| formula | symmetry | functional | theoretical lowest direct bandgap [eV] |
|---|---|---|---|
| rhombohedral CoMnF₆ | R3̄, no. 148 | r2SCAN meta-GGA | 0.94 |